Computed values

DFT-PBEsol predicts that Zn3PCl3 [Pm] has an ε(0) of 8.3.
DFT-PBEsol predicts that BAl3N3P [Amm2] (remark: doubtful) has an ε(0) of 10.6.
DFT-PBEsol predicts that ordered Ga0.2Al0.8P [I-4] (+0.5% biaxial strain in the (110) plane) has an ε(0) of 11.0.
DFT-PBEsol predicts that NaLiCuPS4 [I-4] (-0.8% biaxial strain in the (001) plane) has an ε(0) of 8.8.
DFT-r2SCAN predicts that Zn2SiO4 [I-42m] has an ε(0) of 6.5. When Zn2SiO4 (willemite, R-3) is measured, the static permittivity is 6.6 (ceramic, at microwave frequency).
DFT-PBEsol predicts that LaBiO4 [C2/c] (remark: doubtful) has an ε(0) of 18.0.
DFT-PBEsol gives AuPO4 [I-4] an ε(0) of 7.1.
DFT-PBEsol predicts that Sr2MgTeO6 [C2/m] has an ε(0) of 15.4.
DFT-PBEsol predicts that CaPbF6 [Fm-3m] (at 4 GPa) has an ε(0) of 6.1.
DFT-PBEsol predicts that K2In2Si3GeO12 [P1] has an ε(0) of 7.7.
DFT-PBEsol predicts that CuIn4AlS8 [P-42m] (remark: doubtful) has an ε(0) of 11.2.
DFT-r2SCAN gives As4SiS8 [F-43m] (at 1 GPa) an ε(0) of 26.4.
DFT-PBEsol gives Cs2HfF6 [P-3m1] an ε(0) of 8.7.
DFT-r2SCAN gives KLiO [Cmce] (+0.75% shear strain between [100] and [010]) an ε(0) of 9.3.
DFT-PBEsol gives RbBrCl2 [R-3m] an ε(0) of 9.8.
DFT-r2SCAN predicts that FrCs2I3Cl6 [C2/m] has an ε(0) of 7.6.